First-principles data

r2SCAN run on (100)-oriented La3IrPt surface [C2/m], 14.2 Å thin film finished: mean density of states in a window of roughly ±0.2 eV centred on E_F = 0.695 states/eV per atom
r2SCAN run on Ta2W, (110) slab, t_film ≈ 9 Å, surface ∥ parent {611}_cubic, outermost W → Mo finished: mean density of states in a window of roughly ±0.2 eV centred on E_F = 0.923 states/eV per atom